DFT results

Si(100)-(2×1), with one H on each dimer atom, reaction Si-H* + Hf(MeCp)2Me(OMe) → Si-Hf(MeCp)2(OMe)* + CH4 (ligand exchange on a hydrogen-ended surface), 1.18 nm² cell
functional: RPBE//r2SCAN+rVV10
remark: not checked against measurements
activation energy with respect to the adsorbed reactant: 1.45 eV
apparent activation energy (TS relative to the separated reactants): 1.93 eV
activation energy of the reverse reaction starting from the adsorbed products: 0.92 eV

NH3 adsorbed on hydroxylated monoclinic HfO2(-111), with 2.3 terminal OH, 2.3 bridging OH and 2.3 H2O per nm², coverage 0.76 per nm², intact
functional: RPA+rSE@PBEsol//r2SCAN+rVV10
remark: not checked against measurements
adsorption energy (negative if bound): -1.16 eV

SiF3(CH3) + S(O)2(OH)(OOH) → SiF3(OCH3) + H2SO4 (in water), un-ionized molecules at 1 M in pure water, without explicit solvation
functional: PBE0-D3(BJ)/SMD//B3LYP-D4
remark: checked against only a few measurements
ΔG of reaction (25 °C): -322.3 kJ mol⁻¹

Cl-covered Si(001)-2×1, reaction Si2H6(g) + Cl* → SiH3* + SiH3Cl(g) (exchange with a surface group; the two bonds swap partners) at a surface Ge atom next to Si, 2.36 nm² cell
functional: ωB97M-V//r2SCAN+rVV10
remark: not checked against measurements; includes a rearrangement after desorption
energy needed to release the adsorbed product into the gas phase: 0.04 eV